the gas-phase ion-pair formation e⁻ + TiCl(OMe)3 → Ti(OMe)3⁺ + Cl⁻ + e⁻ was studied in ωB97M-V//ωB97X-D3(BJ) (remark: not checked against measurements), where its thermodynamic threshold (T = 0 K) equals 7.34 eV.

the gas-phase dissociative electron attachment e⁻ + Mg(NH2)(NEtMe) → Mg(NH2)⁻ + NEtMe was studied in CCSD(T)//ωB97X-D3(BJ) (remark: not checked against measurements), where its thermodynamic threshold (T = 0 K) equals 1.97 eV.

Within r2SCAN-D4//ωB97X-D3(BJ), the gas-phase reaction e + Ni(CO)(PH3) → PH3⁺ + Ni(CO) + 2e (remark: not checked against measurements) is found to have a thermodynamic threshold (T = 0 K) of 11.39 eV.

the gas-phase dissociative ionization e⁻ + SnCl(OMe) → Sn(OMe) + Cl⁺ + 2 e⁻ was studied in r2SCAN-D4//ωB97X-D3(BJ) (remark: not checked against measurements), where its thermodynamic threshold (T = 0 K) equals 17.24 eV.

the Ir⁺ + NH3 + 2e⁻ product channel in the electron ionization of gas-phase Ir(NH3) was studied in B2GP-PLYP-D3(BJ)//ωB97X-D3(BJ) (remark: not checked against measurements; spin-contaminated; a ground state's spin is unsure), where its thermodynamic threshold (T = 0 K) equals 9.80 eV.

Within CCSD(T)//ωB97X-D3(BJ), the gas-phase dissociative electron attachment e⁻ + SiF3(NH2) → SiF2(NH2) + F⁻ (remark: not checked against measurements) is found to have a thermodynamic threshold (T = 0 K) of 3.75 eV.

dissociative electron capture by gaseous WH2F to give WHF⁻ and atomic hydrogen was studied in r2SCAN-D4//ωB97X-D3(BJ) (remark: not checked against measurements; a ground state's spin is unsure), where its thermodynamic threshold (T = 0 K) equals 2.09 eV.

the ion-pair process e⁻ + Pt(C2H4)(CO)2 → [Pt(C2H4)(CO)]⁻ + [CO]⁺ + e⁻ (gas phase) was studied in ωB97M-V//ωB97X-D3(BJ) (remark: not checked against measurements), where its thermodynamic threshold (T = 0 K) equals 14.87 eV.

Within PBE0-D3(BJ)//ωB97X-D3(BJ), dissociative electron capture by gaseous BCl2(NCO) to give BCl(NCO)⁻ and atomic chlorine (remark: not checked against measurements) is found to have a thermodynamic threshold (T = 0 K) of 3.90 eV.

the gas-phase dissociative ionization e⁻ + GeH2(SiH3) → GeH(SiH3)⁺ (rearranged) + H + 2 e⁻ was studied in r2SCAN-D4//ωB97X-D3(BJ) (remark: not checked against measurements), where its thermodynamic threshold (T = 0 K) equals 10.69 eV.

Within r2SCAN-D4//ωB97X-D3(BJ), the gas-phase dissociative ionization e⁻ + SiMe2(nPr) → SiMe(nPr)⁺ + CH3 + 2 e⁻ (remark: not checked against measurements) is found to have a thermodynamic threshold (T = 0 K) of 9.95 eV.

Within PBE0-D3(BJ)//ωB97X-D3(BJ), the gas-phase dissociative electron attachment e⁻ + CrO2Me2 → CrO2Me⁻ + CH3 (remark: not checked against measurements; the double hybrid and the other functionals disagree) is found to have a thermodynamic threshold (T = 0 K) of -0.61 eV.

the gas-phase dissociative ionization e⁻ + iBu → C3H6 + CH3⁺ + 2 e⁻ (parent molecule: isobutyl radical) was studied in CCSD(T)//ωB97X-D3(BJ) (remark: not checked against measurements), where its thermodynamic threshold (T = 0 K) equals 10.70 eV.

Within PBE0-D3(BJ)//ωB97X-D3(BJ), dissociative electron capture by gaseous BHCl to give BH⁻ and atomic chlorine (remark: not checked against measurements) is found to have a thermodynamic threshold (T = 0 K) of 4.39 eV.

Within PBE0-D3(BJ)//ωB97X-D3(BJ), the gas-phase dissociative ionization e⁻ + Ge(OEt)2 → Ge(OEt)⁺ + OEt + 2 e⁻ (remark: not checked against measurements; a structure keeps a stray imaginary mode) is found to have a thermodynamic threshold (T = 0 K) of 10.16 eV.

the gas-phase ion-pair formation e⁻ + SiH(NCO) → Si(NCO)⁺ + H⁻ + e⁻ was studied in r2SCAN-D4//ωB97X-D3(BJ) (remark: not checked against measurements), where its thermodynamic threshold (T = 0 K) equals 9.38 eV.

Within ωB97M-V//ωB97X-D3(BJ), the gas-phase dissociative electron attachment e⁻ + SnF(OH)2 → SnF(OH) + OH⁻ (remark: not checked against measurements) is found to have a thermodynamic threshold (T = 0 K) of -0.06 eV.

Within ωB97M-V//ωB97X-D3(BJ), the gas-phase dissociative ionization e⁻ + GeH3(OMe) → GeH3⁺ + OCH3 + 2 e⁻ (remark: not checked against measurements) is found to have a thermodynamic threshold (T = 0 K) of 11.53 eV.

Within r2SCAN-D4//ωB97X-D3(BJ), the gas-phase dissociative electron attachment e⁻ + In(SiH3)2 → In(SiH3) + SiH3⁻ (remark: not checked against measurements) is found to have a thermodynamic threshold (T = 0 K) of 0.03 eV.

the gas-phase dissociative ionization e⁻ + EtCOOH → CH3CH2CO + OH⁺ + 2 e⁻ (parent molecule: propionic acid) was studied in CCSD(T)//ωB97X-D3(BJ), where its thermodynamic threshold (T = 0 K) equals 17.56 eV.

Within CCSD(T)//ωB97X-D3(BJ), the gas-phase ion-pair formation e⁻ + SiH2=NH → SiH2⁺ + NH⁻ + e⁻ (parent molecule: silanimine) (remark: not checked against measurements) is found to have a thermodynamic threshold (T = 0 K) of 13.43 eV.

Within B2GP-PLYP-D3(BJ)//ωB97X-D3(BJ), the gas-phase dissociative ionization e⁻ + Hf(NHMe)(OMe)3 → Hf(OMe)3 + NHMe⁺ (rearranged) + 2 e⁻ (remark: not checked against measurements) is found to have a thermodynamic threshold (T = 0 K) of 10.15 eV.

the gas-phase dissociative electron attachment e⁻ + GeHEt2 → GeEt2 + H⁻ was studied in B2GP-PLYP-D3(BJ)//ωB97X-D3(BJ) (remark: not checked against measurements), where its thermodynamic threshold (T = 0 K) equals 1.77 eV.

the gas-phase dissociative electron attachment e⁻ + AlH(NMe2)2 → AlH(NMe2)⁻ + NMe2 was studied in CCSD(T)//ωB97X-D3(BJ) (remark: not checked against measurements), where its thermodynamic threshold (T = 0 K) equals 2.87 eV.

the gas-phase dissociative electron attachment e⁻ + C2F5CH=CH2 → CH2CHCF2⁻ + CF3 (parent molecule: 3,3,4,4,4-pentafluoro-1-butene) was studied in r2SCAN-D4//ωB97X-D3(BJ) (remark: not checked against measurements), where its thermodynamic threshold (T = 0 K) equals 2.63 eV.

Within ωB97M-V//ωB97X-D3(BJ), the gas-phase dissociative electron attachment e⁻ + Sn(SiMe3)Cl3 → Sn(SiMe3)Cl2⁻ + Cl (remark: not checked against measurements) is found to have a thermodynamic threshold (T = 0 K) of 0.94 eV.

the gas-phase dissociative electron attachment e⁻ + [NbCl5]2 → NbCl5⁻ + NbCl5 was studied in r2SCAN-D4//ωB97X-D3(BJ) (remark: not checked against measurements), where its thermodynamic threshold (T = 0 K) equals -2.48 eV.

the gas-phase dissociative electron attachment e⁻ + Si(NEt2)(OMe)3 → Si(OMe)3⁻ + NEt2 was studied in ωB97M-V//ωB97X-D3(BJ) (remark: not checked against measurements), where its thermodynamic threshold (T = 0 K) equals 2.90 eV.

the loss of F⁻ from SiF(NH2) on gas-phase electron attachment to leave neutral Si(NH2) was studied in B2GP-PLYP-D3(BJ)//ωB97X-D3(BJ) (remark: not checked against measurements), where its thermodynamic threshold (T = 0 K) equals 2.92 eV.

Within CCSD(T)//ωB97X-D3(BJ), dissociative electron ionisation of an isolated PbBr3 molecule into PbBr2⁺, atomic bromine and 2 outgoing electrons (remark: not checked against measurements) is found to have a thermodynamic threshold (T = 0 K) of 10.13 eV.

Within PBE0-D3(BJ)//ωB97X-D3(BJ), the gas-phase dissociative electron attachment e⁻ + Ti(OEt) → Ti + OEt⁻ (remark: not checked against measurements; a ground state's spin is unsure) is found to have a thermodynamic threshold (T = 0 K) of 2.64 eV.

the gas-phase ion-pair formation e⁻ + GaMe(NiPr2) → Ga(NiPr2)⁺ + CH3⁻ + e⁻ was studied in r2SCAN-D4//ωB97X-D3(BJ) (remark: not checked against measurements), where its thermodynamic threshold (T = 0 K) equals 8.15 eV.